Simulation summary

Task: estimate the r2SCAN+D3(BJ) result for a sheet of Sn2GeSe6.
Answer: conduction band minimum below the vacuum level 5.4 eV

Task: estimate the PBE+rVV10L result for wurtzite CdTe.
Answer: K0 38 GPa
When CdTe (F-43m) is measured, the bulk modulus is 42.1 GPa.

Task: estimate the WC result for hexagonal SeTi (space group P6_3/mmc, #194) (under biaxial strain of +2.4% in the (0001) plane, other dimensions fixed).
Answer: average DOS within approximately ±0.2 eV of the Fermi level 0.683 states/eV per atom

Task: estimate the LAK result for triclinic AlCu (space group P-1, #2).
Answer: average DOS within approximately ±0.2 eV of the Fermi level 0.199 states/eV per atom

Q: What does LDA give for trigonal Al5Ga3N8 (space group P3m1, #156) (P3m1 ordering, 38% unlike pairs) (remark: doubtful: it includes the strain energy of another functional's geometry)?
A: The formation enthalpy is -1.3 eV atom⁻¹.

Task: estimate the MACE-MPA-0 (machine-learned potential) result for monoclinic Ge3Ir4Si (space group Cm, #8) (remark: without LO-TO splitting).
Answer: highest phonon wavenumber at q = 0 (without LO–TO splitting) 406 cm⁻¹

Task: estimate the optB88-vdW result for monoclinic As4Ga3P2Sb3 (space group Cm, #8).
Answer: cell volume per atom 26 Å³/atom

Q: What does BKS (force field) give for fluorite-type O2Si?
A: The ΔE relative to C2221 is 738.6 meV per atom.

Q: What does LDA give for rhombohedral GaIn3O6 (space group R3, #146)?
A: The calculated lowest direct band-gap energy E_dir is 1.622 eV.

Q: What does r2SCAN give for rock-salt ZrN (space group Fm-3m) (-3% biaxial strain in the (001) plane)?
A: The average DOS within approximately ±0.2 eV of the Fermi level is 0.309 states/eV per atom, the average vF is 10.58 10⁵ m/s, the strain energy per atom is 46.98 meV per atom and the mean in-plane stress σ∥ (positive = tensile) is -22.50 GPa.

Q: What does PBE0@PBE give for a 2D slab of MoSSe (both in-plane lattice constants changed by -2%)?
A: The ionization potential (IP) is 6.1 eV.

Q: What does HSE06 give for rhombohedral Bi2Se3 (space group R-3m)?
A: The calculated lowest direct band-gap energy E_dir is 0.531 eV.
Measurements on it find a band gap of 0.27 eV (tetradymite, 298 K).

Task: estimate the PBEsol result for cubic KO3Ta ((001) plane strained biaxially by -1%).
Answer: ρ_calc 7.150 g/cc, average distance from each atom to its closest neighbor 2.142 Å, minimum first-shell distance around K 2.790 Å, longest K bond length in the first coordination shell 2.809 Å and strain perpendicular to the (001) plane 0.351 %
In the lab, unstrained KO3Ta (perovskite type, Pm-3m) shows a density of 7.013 g/cm³ (X-ray cell volume).

Q: What does PBEsol give for trigonal Mg3S7SeZn5 (space group P3m1, #156)?
A: The wavenumber of the lowest-lying optical phonon at the Brillouin zone centre (negative if imaginary) is 22.12 cm⁻¹.

Task: estimate the PBEsol result for trigonal AgI3Rb2 (space group P-3m1, #164).
Answer: elastic stiffness coefficient c11 17.96 GPa, elastic stiffness coefficient c12 21.06 GPa, elastic stiffness coefficient c13 15.14 GPa, elastic stiffness coefficient c33 29.16 GPa and elastic stiffness coefficient c44 10.62 GPa

Task: estimate the PET-MAD-S 1.6 (machine-learned potential) result for Ge5Si3 (space group P3m1) (at 2 GPa).
Answer: wavenumber of the lowest-lying optical phonon at the Brillouin zone centre (negative if imaginary) 55.55 cm⁻¹

Q: What does RPBE give for orthorhombic Ba2Cl2O (space group Cmmm, #65)?
A: The formation enthalpy is -2.6 eV atom⁻¹.

Task: estimate the PBE+U result for cubic CrIn6O9Sn2 (space group Fm-3m, #225).
Answer: formation enthalpy -1.4 eV atom⁻¹

Q: What does PBE give for wurtzite GeSi?
A: The cell volume per atom is 22 Å³/atom.

Task: estimate the PBE result for Ta2Mo4CN5 (space group P3m1) (+1% biaxial strain in the (0001) plane).
Answer: a 2.926 Å, c-axis length 17.18 Å, ρ_calc 10.79 g/cc, average distance from each atom to its closest neighbor 2.200 Å, minimum first-shell distance around Ta 2.217 Å and longest Ta bond length in the first coordination shell 2.246 Å

Q: What does PBE give for hexagonal C2N3Nb4V (space group P-6m2, #187)?
A: The cell volume per atom is 11 Å³/atom.

Task: estimate the WC result for NiCu (space group Cmmm).
Answer: average vF 3.261 10⁵ m/s and ΔE relative to P-6m2 29.63 meV per atom

Q: What does LDA give for tetragonal HfO4Sn (space group P4/mmm, #123) (remark: doubtful)?
A: The direction-averaged optical dielectric constant is 5.593 and the isotropically averaged refractive index n(λ → ∞) is 2.365.

Q: What does GFN1-xTB (tight binding) give for 3R-NbS2 (remark: doubtful: it relaxed to a cell whose proportions differ from the given one's by over 8%)?
A: The cell volume per atom is 16 Å³/atom.

Task: estimate the PET-OMAD-S (machine-learned potential) result for monoclinic Ge2In2STe4 (space group Cm, #8).
Answer: formation enthalpy -0.2 eV atom⁻¹

Task: estimate the LDA result for ReSSe (space group P-6m2) (remark: without LO-TO splitting).
Answer: highest phonon wavenumber at q = 0 (without LO–TO splitting) 353 cm⁻¹

Q: What does PW91 give for orthorhombic AlGaIn2Sb4 (space group Pmm2, #25) (uniaxial [010] strain of +3%)?
A: The calculated energy band gap is 0.0 eV.

Task: estimate the Stillinger-Weber (force field) result for trigonal Hg2S2SeZn (space group P3m1, #156).
Answer: cell volume per atom 24 Å³/atom

Q: What does r2SCAN give for MnTc2VO8 (space group Cmcm)?
A: The net spin moment is 0.7 μB/atom.

Q: What does PBEsol give for trigonal HfN2Zr (space group P3m1, #156)?
A: The ρ_calc is 10.69 g/cc, the average distance from each atom to its closest neighbor is 2.256 Å, the a is 3.142 Å and the c-axis length is 21.66 Å.

Task: estimate the PBE result for NbWO4 (space group Cmmm) (+1.5% uniaxial strain along [001]).
Answer: cell volume per atom 12 Å³/atom

Q: What does r2SCAN give for orthorhombic NbS8Ta2V (space group Pmmm, #47) ((001) plane strained biaxially by -3%)?
A: The net spin moment is 0.1 μB/atom.